Computed values

We ran r²SCAN on C3 Cu2 S3 (No. 2) and found that its electronic density of states near the Fermi level (within about 0.4 eV) is 0.209 states/eV per atom.